gaseous GeCl4(NHMe2) was studied in PBE0-D3(BJ), where its closest Ge-Cl separation between the central atom and its ligands equals 2.166 angstrom, its largest Ge-Cl separation between central Ge and a ligand Cl equals 2.189 angstrom, its d(Ge-N), centre to ligand equals 2.244 angstrom, its IAO partial charge of the central Ge atom equals 1.01 e and its QTAIM atomic charge q(Ge) at the central atom equals 1.99 e.
Within r2SCAN on r2SCAN+rVV10 geometries, an N atom (bonded to 2 H and N, and to Ru of the surface; one of 2 alike) of intact adsorbed N2H4 on bare RuAl(110) (coverage 1.00 per nm²) is found to have an initial-state Bader charge of N (no core hole) of -0.80 e, a Bader charge on N in the core-hole state, including the charge of the hole of -1.02 e and a Bader electrons gained by the adsorbate upon core-hole creation (overestimates the charge transfer) of 0.69.
Within r²SCAN, Ti_Ta in a-Cu<sub>50</sub>Ta<sub>50</sub> (mean of the per-site values) (remark: not checked against measurements; a learned potential made the glass; only 2 sites gave a value) is found to have an E<sub>sub</sub> (vs. bulk Ti and bulk Ta) of -0.22 eV.
WCl5 adsorbed on a full inhibitor layer of acetylacetone (enol) (bound by Hacac + NH2* → C5H7O2* + NH3; 3.4 per nm²), less one molecule per cell, on amorphous Si<sub>3</sub>N<sub>4</sub>, surface groups: 4.3 NH<sub>2</sub>/nm² + 4.3 NH/nm² (surface cell area 1.16 nm²) was studied in transition-state theory on r2SCAN+rVV10 (remark: not checked against measurements; one patch of a glass that a learned potential made; the slab has a lower form; with estimated vibrations), where its Arrhenius activation energy of molecular desorption at 400 °C equals 1.71 eV, its lg(A/s⁻¹) for desorption of the undissociated molecule, T = 400 °C equals 19.0, its log10 of the rate constant for non-dissociative desorption in s⁻¹ at 250 °C equals 2.5, its log10 of the rate constant for non-dissociative desorption in s⁻¹ at 400 °C equals 6.1 and its log10 of the rate constant for non-dissociative desorption in s⁻¹ at 550 °C equals 8.5.
Within r2SCAN+rVV10, the reaction Ta(NtBu)(NMe2)3 → Ta(NtBu)(NMe2)2* + NMe2* (Ta(NtBu)(NMe2)3 = (tert-butylimido)tris(dimethylamido)tantalum) at a full inhibitor layer of (dimethylamino)trimethylsilane (bound by SiMe3(NMe2) → SiC5H14N* + ½ H2; 1.9 per nm²) on clean ruthenium (0001) surface (surface cell area 1.57 nm²) (remark: not checked against measurements; the inhibitors move aside, over an unknown barrier) is found to have a reaction energy from the separated reactants to the adsorbed products of 1.32 eV.
SiHCl<sub>3</sub> on the hydroxylated (111) surface of cubic bixbyite Y<sub>2</sub>O<sub>3</sub>, 3.1 bridging OH nm⁻² (molecularly adsorbed at 0.52 per nm²) was studied in r2SCAN+rVV10 (remark: not checked against measurements; at best metastable, as a reacted form is lower in r2SCAN+rVV10), where its adsorption energy (negative if bound) equals -2.23 eV.
the gas-phase dissociative ionization e⁻ + ZrF4(NMe3) → ZrF4⁺ + NMe3 + 2 e⁻ was studied in r2SCAN-D4//ωB97X-D3(BJ) (remark: not checked against measurements), where its thermodynamic threshold (T = 0 K) equals 14.58 eV.
Within r2SCAN+rVV10, In,Nb-codoped polar orthorhombic Hf<sub>0.5</sub>Zr<sub>0.5</sub>O<sub>2</sub> (Pca2₁) with 12.5% In and 12.5% Nb on the cation sites (zero external stress, one special quasi-random Hf<sub>12</sub>Zr<sub>12</sub>In<sub>4</sub>Nb<sub>4</sub>O<sub>64</sub> cell, domain-wall-free switching with interchange of the spacer and polar layers) (remark: not checked against measurements) is found to have an energy of the switched state relative to the initial state, with the dopant sites unchanged of -0.6 meV per formula unit and a spontaneous polarization P<sub>s</sub> (half the switched charge along c) of 53.6 μC cm⁻².
Within harmonic transition-state theory on r2SCAN+rVV10//rev-vdW-DF2, the reaction Rh(acac)(CO)2* + O* → Rh(acac)(CO)* + CO2* on Rh(211) (acac: acetylacetonate) (remark: the same calculation in rev-vdW-DF2 missed its lab check on barriers; the path may rise further; only an estimate, as no saddle converged; the slab's lower magnetic state isn't used) is found to have a log10 of the forward rate constant in s⁻¹ at 200 °C, per site at unit coverages of -8.4, a log10 of the forward rate constant in s⁻¹ at 300 °C, per site at unit coverages of -4.8, a log10 of the forward rate constant in s⁻¹ at 400 °C, per site at unit coverages of -2.2 and a log10 of the site-normalized backward rate constant in s⁻¹ at unit coverages, 300 °C of -2.3.
A C atom (in a molecule with no bond to the surface; bonded to 2 O and C) of intact adsorbed tBuCOOH on SiO<sub>2</sub>(101) (α-cristobalite, single SiOH: 4.9 nm⁻²) (adsorbed at an areal density of 0.61/nm²) was studied in r2SCAN ΔSCF on r2SCAN+rVV10 geometries (remark: its lab check passed, but had no case like this), where its C 1s binding energy (referenced to the vacuum level of the adsorbate-free surface, calibrated to one measured line) equals 294.72 eV.
Within r2SCAN+rVV10, HfCl4 adsorbed on a full inhibitor layer of ethanol (bound by EtOH + OH* → C2H5O* + H2O; 4.1 per nm²) on amorphous TiO<sub>2</sub> with 4.1×10¹⁴ OH/cm² (surface cell area 1.46 nm²) (remark: one patch of a glass that a learned potential made) is found to have a shortest distance from the molecule's Cl to the surface's Ti of 2.73 angstrom, a shortest distance from the molecule's Hf to the surface's O of 2.19 angstrom, a minimum Hf(molecule)–O(inhibitor) distance of 2.11 angstrom, a height of the precursor Hf atom above the topmost heavy atom of the undisturbed layer of -0.6 angstrom and a Q<sub>Bader</sub>(adsorbate) of -0.13 e.
Within rev-vdW-DF2, double-layer WSSe with AbA BcB stacking order and Se-terminated outer surfaces (planes Se, W, S, S, W, Se) (anions in capital letters, lowest plane first, field D/ε0 applied along the stacking axis, positive bottom to top, atoms not allowed to move, steps give the vacuum over the slab relative to that under it, omitting the drop the field alone would produce) (remark: not checked against measurements) is found to have a potential step ΔV under a vertical field of 2 V/nm of 2103.3 mV.
Within transition-state theory on optB88-vdW//r2SCAN+rVV10 (no better than guessing on published processes), the initial uptake of MoCl5 after the inhibitor (dimethylamino)trimethylsilane (100 Pa; a layer with a one-molecule gap in each cell wherever it stays, which leaves SiOCH with none) on adsorbate-free Mo(110) against model SiOCH (methylated a-SiO<sub>2</sub>, 2.8 Si-bound CH<sub>3</sub> and 1.4 OH per square nanometre) (p<sub>precursor</sub> = 10 Pa) (remark: r2SCAN+rVV10 missed its lab check on sticking probabilities; first steps on ideal surfaces, not a film's selectivity; one patch of a glass that a learned potential made; the slab may have a lower form; this approach missed its lab check on selectivity; uptake on Mo(110) may be too high) is found to have a log10 of the uptake rate ratio of Mo(110) to SiOCH at 250 °C of 2.3, a log10 of the uptake rate ratio of Mo(110) to SiOCH at 400 °C of 2.9 and a log10 of the uptake rate ratio of Mo(110) to SiOCH at 550 °C of 3.2.
*CH<sub>3</sub>C(C)OH → *CH<sub>2</sub>C(C)OH + *H over Cu(111) was studied in RPBE//rev-vdW-DF2, where its activation barrier relative to the adsorbed reactant equals 1.97 eV.
a 6-atom Cu cluster on 4H-SiC(0001), with one H on each top Si atom (unreacted with the surface) was studied in HSE06+D3(BJ)//r2SCAN+rVV10 (remark: the same calculation in r2SCAN+rVV10 missed its lab check; rests on an intact structure that is metastable against reacting with the surface), where its energy of the heaped or upright form less the flat-lying form equals -0.30 eV.
Within B2GP-PLYP-D3(BJ)//ωB97X-D3(BJ), the gas-phase dissociative ionization e⁻ + IrCp(C2H4)2 → IrCp(C2H4)⁺ + C2H4 + 2 e⁻ (remark: not checked against measurements) is found to have a thermodynamic threshold (T = 0 K) of 9.14 eV.